Computed values

Q: What does PBE0-D3(BJ)//ωB97X-D3(BJ) give for the gas-phase dissociation PH2Me → PHMe + H (remark: not checked against measurements)?
A: The bond dissociation energy at 0 K is 3.29 eV.